Calculated properties

| crystal | symmetry | system | functional | remark | result |
|---|---|---|---|---|---|
| pristine Ir(111) | - | surface Ir atom (bonded to 9 Ir, and to Cl of the adsorbate; level with the adsorbate-free surface's top heavy atom; one of 3 alike) beside the adsorbed product of the step MoO2Cl2 → MoO2Cl* + Cl*, coverage 0.98 × 10¹⁴ cm⁻² | r²SCAN+rVV10 | the product may have lower forms | Ir-Ir bond length (min) 2.63 Å; maximum bond distance r_max(Ir–Ir) 2.82 Å; d(Ir–Cl_ads) 2.51 Å |
| hydroxylated (101) surface of α-cristobalite SiO2 with 4.9 single silanol groups nm⁻² | - | etch step (*O)2SiF2 + H2O(g) → (*O)SiF2(OH) + *OH (H2O breaking the Si-O back bond; once the site has reacted with 1 HF), in-plane supercell area: 1.63 nm2 | transition-state theory on rev-vdW-DF2//r²SCAN+rVV10 | r2SCAN+rVV10 missed its lab check on barriers; a higher saddle may lie on the way | log10 of the pseudo-first-order rate constant in s⁻¹ per free site, from the gas at 1 Torr and 25 °C -8.9; log10 of the pseudo-first-order rate constant in s⁻¹ per free site, from the gas at 1 Torr and 250 °C -4.4; log10 of the pseudo-first-order rate constant in s⁻¹ per free site, from the gas at 1 Torr and 600 °C -1.9; lg(k/s⁻¹) at 25 °C, reactant already adsorbed -8.3; lg(k/s⁻¹) at 250 °C, reactant already adsorbed 0.4; lg(k/s⁻¹) at 600 °C, reactant already adsorbed 5.1 |
| Ni at the Σ5 (210)[001] symmetric tilt grain boundary in fcc Rh | - | one solute atom per 0.81 nm² | RPBE | only its sign in r2SCAN was checked against measurements | Δ(2γ_int) per solute atom in the Rice-Wang model, solute at its most stable site on either fracture surface (negative = embrittling) -0.15 eV |
| cleavage of adsorbed CH3NCH2 into adsorbed CH3NCH and one H adatom on the Si-terminated (021) face of TiSi2 in the C49 structure (lattice constants ordered a < c < b) | - | - | rev-vdW-DF2 | this method missed its lab check | E_TS − E_IS, with the adsorbed reactant as initial state 0.59 eV; transition-state level on the energy profile, with the gas-phase reactant as zero -1.11 eV |
| 6H-CaAlSi | No. 194 | r2SCAN-relaxed structure | HSE06 + Boltzmann transport with a constant mean free path | the same calculation in r2SCAN missed its lab check; the mean Hall coefficient's sign depends on the scattering that is assumed; so anisotropic that a polycrystal's value can lie far from the mean | ordinary Hall coefficient for B ∥ a and ω_cτ ≪ 1 at 295 K (R_H < 0 for electrons) -0.067 ×10⁻¹⁰ m³/C; low-field ordinary Hall coefficient R_H at 295 K for B ∥ c -1.94 ×10⁻¹⁰ m³/C; directional mean of the ordinary Hall coefficient for ω_cτ ≪ 1 at 295 K (R_H < 0 for electrons) -0.692 ×10⁻¹⁰ m³/C |
| acetic acid adsorbed on Si(100)-(2×1), with one F on each dimer atom | - | intact molecule, surface coverage 0.85 nm^-2 | r²SCAN+rVV10 | at best metastable, as a reacted form is lower in r2SCAN+rVV10 | adsorbate net charge from Bader analysis 0.04 e; ΔE_vac on adsorption -0.84 eV |
| fluorinated α-Al2O3(0001), with 10.2 F per nm² | - | reaction Al(CH3)2* + F* → Al vacancy + AlF(CH3)2(g) at a top Al atom (originally bonded to 3 F and 3 O), in a rebuilt form of the surface, 1.37 nm² cell | RPBE//r²SCAN+rVV10 | not checked against measurements; a state may be metastable; the starting site has a lower form; the surface has many rebuilt forms, and lower ones may exist | E_des of the etch product 1.44 eV |
| 4H-silicon carbide | - | Mg(Si), 4H polytype, charge -2, C3v symmetry, local vibrational mode: the 2nd highest of 4, mostly of atoms other than the defect's Mg, 2-fold degenerate, in a phonon gap | HSE06 at r²SCAN's lattice | its lab check passed, but had no case like this | harmonic wavenumber ν̃ 708 cm⁻¹ |
| wurtzite Al0.75Sc0.25N containing 8.33 at.% yttrium relative to total cations | - | (0001) epitaxial film, +1% biaxial strain, alloy modeled by one Al32Sc12Y4N48 SQS | r²SCAN+rVV10 | - | density 3.550 g cm⁻³; effective frequency of polar phonons polarized perpendicular to c 583 cm⁻¹; effective IR-active phonon frequency for E ∥ c 459 cm⁻¹ |
| COH* → OH* + C* on Co/Si-terminated CoSi2(110) | - | - | harmonic transition-state theory on rev-vdW-DF2 | this method missed its lab check on barriers; the surface itself rearranges | log10 of the rate constant of the forward reaction in s⁻¹ at 200 °C 1.1; log10 of the rate constant of the forward reaction in s⁻¹ at 300 °C 3.1; log10 of the rate constant of the forward reaction in s⁻¹ at 400 °C 4.5; common logarithm of the rate constant of the back reaction in s⁻¹ per site, at 300 °C and unit coverages -4.0 |
| gas-phase silylation TS for HfF4 + SiH4 → Hf(SiH3)F3 + HF | - | along the singlet reaction coordinate | ωB97X-D3(BJ) | - | H-F distance (forming bond) 1.06 Å; Mayer's bond order for the nascent hydrogen-fluorine bond 0.59 |
| the gas-phase reaction Ga(iPr-amd) → Ga + iPr-amd | - | iPr-amd: N,N'-diisopropylacetamidinato | ωB97M-V//PBE0-D3(BJ) | not checked against measurements | reaction enthalpy for bond cleavage at 298 K 352.7 kJ mol⁻¹; ΔG_r at 298 K and 1 bar 316 kJ mol⁻¹; ΔG_r at 500 K and 1 bar 288 kJ mol⁻¹; ΔG_r at 700 K and 1 bar 260 kJ mol⁻¹ |
| freestanding Hf0.5Zr0.5O2 membrane with (010) faces and 6 cation layers, derived from the polar oIII polymorph (Pca2_1) | - | polar axis along c, alternating Hf and Zr planes, 1 NH3 adsorbed per 27 Å² surface cell on each side | r²SCAN+rVV10 | not checked against measurements | average nearest-neighbour bond length in cation plane 1 counted inwards from the surface (mean of upper and lower faces) 2.115 Å; average nearest-neighbour bond length in cation plane 2 counted inwards from the surface (mean of upper and lower faces) 2.137 Å; average nearest-neighbour bond length in cation plane 3 counted inwards from the surface (mean of upper and lower faces) 2.144 Å |
| regular O atom near the a-Al2O3/a-InGa3Zn2O8 interface | - | 0.8 Å into the amorphous InGa3Zn2O8 from interface 2, total charge +1, reaction: O-H → H on another O, sought towards the channel's middle | HISS | one path at one site in one model; an end point may not be fully relaxed; a higher saddle may be missing; the path dips below its start; the reactants have a lower arrangement; not checked against measurements | forward energy barrier 0.20 eV |
| Mo_6/NH-TiN(111) (full NH layer on the next N sites) | - | no reaction with the surface | RPBE | the same calculation in r2SCAN+rVV10 missed its lab check; rests on an intact structure that is metastable against reacting with the surface; an idealized termination | energy of the heaped or upright form less the flat-lying form -4.56 eV |
| amorphous 2:3:1 indium-gallium-zinc oxide | - | Ga atom (bonded to 4 O; 3.61 Å from the defect) at an O vacancy (charge 0; the missing O was bonded to 1 In, 1 Ga and 1 Zn; nearest metals Ga at 1.4 Å, Zn at 2.0 Å, In at 2.0 Å, In at 3.3 Å and Zn at 3.4 Å) | r²SCAN | not checked against measurements; a learned potential made the glass; with the core hole its sign may differ | ΔE_B(Ga 1s, initial state) with respect to the pristine-film Ga average -0.40 eV; Ga 1s binding energy shift without final-state effects, relative to the same atom in the absence of the defect 0.17 eV |